Computed values

Si2GeSn (Pm), +3% biaxial strain in the (010) plane | PET-MAD-S 1.6 (machine-learned potential) | volume 25.3 Å³ per atom